Pd impurity in the Σ5 (001) twist GB of fcc Cu, one solute atom per 0.64 nm² / RPBE (remark: the same calculation in r2SCAN missed its lab check) / impurity segregation energy from substitutional solution in bulk copper, energetically most favourable site (negative if bound) -0.23 eV
dissociation of adsorbed Rh(C₂H₄)₂ into adsorbed Rh(C₂H₄) and C₂H₄ on mixed Al/Rh-terminated RhAl(110) precovered with 11.9 aluminum atoms per nm², 1.01 nm² cell / RPBE//rev-vdW-DF2 (remark: it binds differently on the clean surface) / TS energy shift, covered minus clean surface, gas-referenced -1.32 eV
4H-SiC, carbon–magnesium complex (C(Si)–Mg(Si)), on the quasi-cubic site of Si and the quasi-cubic site of Si, net spin 1 μB at charge -1 and 0 μB at charge -2 / HISS (remark: from an extrapolated curve; such barriers missed their lab check, and real ones can be far lower) / classical barrier to hole trapping by the defect in charge state -2, from configuration-coordinate curves 1.36 eV
rutile SnO₂ (space group P4₂/mnm, no. 136), manganese replacing tin, charge +1, spin 2, about C2v symmetry, nucleus: O with 1 Mn at 1.92 Å and 2 Sn at 2.09 to 2.11 Å, 1.92 Å from the atom with the most spin, mean of 4 alike / DD-PBE0 on HSE06 geometries / ¹⁷O isotropic hyperfine coupling constant -1.12 MHz / axial component of the ¹⁷O hyperfine tensor, (A∥ − A_iso)/2 -3.80 MHz / eQV_zz/h at the ¹⁷O nucleus 6.22 MHz / atomic spin population (Voronoi partitioning) 0.034 electrons
AlI3 adsorbed on Al-terminated θ-CuAl2(001) precovered with 1.1 iPr-amd per nm², 1.83 nm² cell, iPr-amd: N,N'-diisopropylacetamidinate / rev-vdW-DF2 (remark: the surface itself rearranges) / shortest bond from adsorbate Al to surface Al 2.58 Å / shortest I–Al bond length between adsorbate and surface 2.95 Å / maximum Al-I bond length within the adsorbate 2.71 Å
Mn substituting for Al at the coincidence interface of IrAl(110) with Ta-terminated WC-type TaN(0001), one solute atom per 1.14 nm², matched at 9:16 surface cells, rotated by 5.9°, TaN strained by -0.4% and -4.2% / r2SCAN (remark: not checked against measurements; an idealized interface, with no sites tried inside the TaN; the host has moments that may be an artifact; the conductor would break within itself first) / fracture-surface segregation energy of a substitutional solute relative to bulk IrAl, solute on the IrAl side (negative if bound) 0.45 eV
rutile GeO₂, argon in an interstitial position, with the pure elements as reservoirs / r2SCAN with HSE06 band edges (remark: a lower state may be missing; the guest may have taken a host atom's site; not checked against measurements) / defect formation enthalpy with the Fermi energy at midgap 11.14 eV / lowest-formation-energy charge state at midgap 2 e
amorphous HfAl2O5, reaction Hf-O + H2 → Hf-H + H-O of one molecule with one Hf-O bond, at one 2.07 Å bond picked for a low product, with the attacked Hf bonded to 7 O, and the leaving O to 2 Al and 1 Hf at angles of 103° and 104° to the bond / r2SCAN+rVV10 (remark: a learned potential made the glass; other bonds change too; the attacked bond doesn't fully break) / ZPE correction to the reaction energy (from the gas-phase molecule and pristine glass) 0.25 eV
α-Al₂O₃, calcium–vacancy complex (Ca(Al)–V(O)), in its lowest form at each charge / r2SCAN (remark: not checked against measurements) / charge-state transition level (-1/0) referenced to the VBM 4.24 eV / shift per unit pressure of the (0/-1) defect level measured from the valence band edge, E_T − E_V 5 meV/GPa / pressure coefficient of the (0/-1) transition level relative to the conduction band, as depth below the CBM 45 meV/GPa
(101) surface of α-cristobalite SiO₂ with 4.9 Q³ silanols/nm², band of the bend of CH bonded to two C and Hf (mixed with the C-C stretch of CH bonded to two C and Hf; the 3rd highest in wavenumber of 7 such; 3 modes per cell) at the reacting site after the step O-H* + Hf(MeCp)2Me(OMe) → O-Hf(MeCp)Me(OMe)* + MeCpH, 1.6 nm² cell / r2SCAN+rVV10 (remark: not checked against measurements; the product may have lower forms) / IR band intensity per simulation cell (electric field along the surface normal) 5.5 km/mol
a Ga dangling bond (backed by three N) near the interface of SiO2 on the polar faces of GaN, 0.7 Å into the GaN from interface 1, the Ga face, (0001), of GaN against SiO2, total charge 0, reaction: among the atoms of Ga• + H2S, a step that breaks Ga-O, Ga-O and S-H and forms Ga-H and Ga-S / r2SCAN+rVV10 (remark: one path at one site in one model; not checked against measurements) / total-energy change from initial to final state -1.12 eV
Mo(110), with half a layer of O in threefold hollows (2×1), Cl atom (in Cl4W; bonded to W, and to 2 Mo of the surface) of reacted WCl5 (split into Cl4W (on Mo and O) and Cl (on Mo)), coverage 0.89 per nm² / RPBE ΔSCF on r2SCAN+rVV10 geometries (remark: not checked against measurements; other products may be lower) / Cl 2p3/2 binding energy shift relative to Cl bonded to H in gas-phase HCl (work function of the adsorbate-free surface added) -3.40 eV
Ti adatom on bare TaC(100) / RPBE (remark: the same calculation in r2SCAN+rVV10 missed its lab check on barriers; functionals disagree on its spin) / E_d (hopping, easiest direction) 0.199 eV
zinc-blende SiGe, manganese in an interstitial position, an ordered alloy, charge +1, spin 2, about C3v symmetry, nucleus: Si with 4 Ge at 2.39 to 2.46 Å and 1 Mn at 2.52 Å, 2.52 Å from the atom with the most spin, mean of 3 alike / HSE06 / atomic spin population (Voronoi partitioning) 0.025 electrons / s-projected spin magnetization within the atom's PAW sphere -0.003 electrons / p-orbital spin population in the atom's PAW sphere 0.005 electrons / d contribution to the site's PAW-sphere spin magnetisation 0.003 electrons
Si(110), with one H on each top Si atom, then modified (H replaced by F: 7.2 per nm²), recoil ejection of SiF from the surface, kick along the outward normal to the group SiF as a whole, which has 3 Si-Si bonds to the surface and whose Si lies 1.33 Å below the highest atom, 1.25 nm² cell at 0 K, one trajectory after a recoil of 8.874 eV / r2SCAN molecular dynamics / normal translational energy of SiF at t = 8.79 fs 7.97 eV / normal translational energy of SiF at t = 17.79 fs 6.24 eV / normal translational energy of SiF at t = 29.79 fs 4.15 eV / normal translational energy of SiF at t = 41.79 fs 2.79 eV / normal translational energy of SiF at t = 59.79 fs 1.60 eV / normal translational energy of SiF at t = 82.29 fs 0.78 eV
gaseous NO3, name: the neutral radical of the nitrato ligand / G0W0@ωB97X-D3(BJ)//ωB97X-D3(BJ) (remark: not checked against measurements) / binding energy of occupied level 1, counted from the highest, with levels of like energy grouped 13.3 eV / binding energy of occupied level 2, counted from the highest, with levels of like energy grouped 13.6 eV / binding energy of occupied level 3, counted from the highest, with levels of like energy grouped 14.0 eV / binding energy of occupied level 4, counted from the highest, with levels of like energy grouped 14.7 eV / binding energy of occupied level 5, counted from the highest, with levels of like energy grouped 15.8 eV / binding energy of occupied level 6, counted from the highest, with levels of like energy grouped 19.6 eV